Computed values

Ba₅Hg₂O₂Sb₄ (C2/m, no. 12)
functional: r²SCAN+rVV10
nearest-neighbour Ba–O distance: 2.55 Å
nearest-neighbour Hg–Sb distance: 2.80 Å

Ru₆ScY₅ (Immm, no. 71)
functional: DFT (r2SCAN)
nearest-neighbour Y–Ru distance: 2.85 Å
nearest-neighbour Sc–Ru distance: 2.86 Å

CeO₄ScSr (Cmc2₁, no. 36)
functional: r²SCAN+U
nearest-neighbour Sc–O distance: 2.04 Å
nearest-neighbour Ce–O distance: 2.27 Å
nearest-neighbour Sr–O distance: 2.37 Å

HgZr(AsO4)2 (C2/m)
functional: DFT (r2SCAN)
nearest-neighbour As–O distance: 1.67 Å
nearest-neighbour Hg–O distance: 2.02 Å
nearest-neighbour Zr–O distance: 2.04 Å